Task: estimate the PW91 result for CdMg$_2$Sb$_2$ [P$\bar{3}$m1].
Answer: formation energy from the elements -0.21 eV/atom

Q: What does GGA-PBEsol give for ordered Sc$_{0.5}$In$_{0.5}$N [P$\bar{3}$m1] (remark: doubtful: it includes the strain energy of another functional's geometry)?
A: The formation energy from the elements is -0.96 eV/atom.

Q: What does PET-OMAD-S (machine-learned potential) give for LiAu2Sb2 [I4/mmm]?
A: The formation energy from the elements is -0.06 eV/atom.

Task: estimate the SevenNet-l3i5 (machine-learned potential) result for CrN$_3$Nb$_2$ [P$\bar{6}$m2].
Answer: formation energy from the elements -0.72 eV/atom

Q: What does MS2 give for ordered PdGe$_{0.5}$Si$_{0.5}$ [P2$_1$/m] (remark: doubtful: it includes the strain energy of another functional's geometry)?
A: The formation energy from the elements is -0.48 eV/atom.

Q: What does GGA-PBE give for ordered Ge$_{1.5}$Sn$_{1.5}$N$_4$ [P$\bar{6}$]?
A: The formation energy from the elements is 0.22 eV/atom.

Task: estimate the GGA-PBE result for Hf6V7Ni [P63/mmc].
Answer: formation energy from the elements 0.07 eV/atom

Q: What does PET-OMAD-S (machine-learned potential) give for Ba2TiVS6 [P-3m1]?
A: The formation energy from the elements is -1.59 eV/atom.

Task: estimate the GGA-PBEsol result for AlAs$_2$Ga$_2$Sb [P3m1].
Answer: formation energy from the elements -0.22 eV/atom

Q: What does SevenNet-l3i5 (machine-learned potential) give for Cu$_2$IN [P$\bar{4}$m2] (remark: doubtful: it relaxed to a cell whose proportions differ from the given one's by over 8%)?
A: The formation energy from the elements is 0.39 eV/atom.

Q: What does PET-OMAD-S (machine-learned potential) give for LiSi$_2$ [P$\bar{3}$m1]?
A: The formation energy from the elements is 0.01 eV/atom.

Task: estimate the rSCAN result for AlGa$_2$InSb$_4$ [Cm] (remark: doubtful: it includes the strain energy of another functional's geometry).
Answer: formation energy from the elements -0.22 eV/atom

Q: What does GGA-PBEsol give for ScNiO3 [P4mm]?
A: The formation energy from the elements is -1.92 eV/atom.

Q: What does optB88-vdW give for Al$_5$Si [C2/m] (remark: doubtful: it includes the strain energy of another functional's geometry)?
A: The formation energy from the elements is 0.10 eV/atom.

Task: estimate the LAK result for Ti$_3$W$_3$Zn$_4$ [Amm2] (remark: doubtful: it includes the strain energy of another functional's geometry).
Answer: formation energy from the elements 0.19 eV/atom

Q: What does PBE+D3(BJ) give for PtS$_2$ [P$\bar{3}$m1]?
A: The formation energy from the elements is -0.46 eV/atom.
In the lab, it shows a formation enthalpy of -26 kcal/mol (298 K).

Task: estimate the WC result for Al$_2$Ga$_3$InN$_6$ [Cm] (remark: doubtful: it includes the strain energy of another functional's geometry).
Answer: formation energy from the elements -0.75 eV/atom

Q: What does PBE+U give for ScCrO3 [Pnma]?
A: The formation energy from the elements is -3.13 eV/atom.

Task: estimate the WC result for S$_2$SeZn$_3$ [P3m1] (P3m1 order with 17% unlike pairs).
Answer: formation energy from the elements -0.73 eV/atom

Task: estimate the DFT-LDA result for Rb5Cd2As3 [I4/mmm].
Answer: formation energy from the elements -0.29 eV/atom

Task: estimate the GGA-PBEsol result for CoMn$_2$Ni$_5$ [Pmmm].
Answer: formation energy from the elements -0.05 eV/atom

Q: What does RPBE give for F$_4$MgMn [Cmmm]?
A: The formation energy from the elements is -3.16 eV/atom.

Q: What does r2SCAN meta-GGA give for hexagonal Al1 Ga1 In2 Se6 [No. 187] (remark: doubtful: it includes the strain energy of another functional's geometry)?
A: The formation energy from the elements is -0.61 eV/atom.

Task: estimate the WC result for Lu$_2$PbPd$_2$ [P4/mbm].
Answer: formation energy from the elements -0.83 eV/atom

Task: estimate the DFT-LDA result for Ni$_2$Sb$_2$Sr [P$\bar{4}$m2].
Answer: formation energy from the elements -0.08 eV/atom

Q: What does GGA-PBEsol give for C$_4$Ge$_2$Si$_5$Zr [Pmm2] (remark: doubtful: it includes the strain energy of another functional's geometry)?
A: The formation energy from the elements is 0.15 eV/atom.

Q: What does r2SCAN+rVV10 give for Ag$_2$CdSn [P3m1] (remark: doubtful: it includes the strain energy of another functional's geometry)?
A: The formation energy from the elements is 0.11 eV/atom.

Q: What does MACE-MPA-0 (machine-learned potential) give for PbZnTe2 [P-4m2]?
A: The formation energy from the elements is -0.30 eV/atom.

Q: What does BLYP give for C14 ZrCr2 [P63/mmc] (remark: doubtful: it includes the strain energy of another functional's geometry)?
A: The formation energy from the elements is 0.01 eV/atom.

Q: What does r2SCAN meta-GGA give for CoPt$_2$RuSi$_8$ [P2/m] (remark: doubtful: it includes the strain energy of another functional's geometry)?
A: The formation energy from the elements is -0.41 eV/atom.

Q: What does MACE-MPA-0 (machine-learned potential) give for Ge$_3$HfO$_8$ [Amm2]?
A: The formation energy from the elements is -2.08 eV/atom.

Task: estimate the GGA-PBE result for AgBS$_2$ [I$\bar{4}$2d].
Answer: formation energy from the elements -0.24 eV/atom